Computed values

formula	symmetry	case	method	result
Y3Cr5O12	Ia-3d	-	SevenNet-0 (machine-learned potential)	shear modulus (Hill average) 41.04 GPa; Young's modulus (Hill average) 111.7 GPa; elastic constant C11 186.6 GPa; elastic constant C12 107.2 GPa; elastic constant C44 41.95 GPa; Poisson's ratio (Hill average) 0.361
YPt2Ge2	P4/nmm	at 3 GPa	rev-vdW-DF2	volume 18.3 Å³ per atom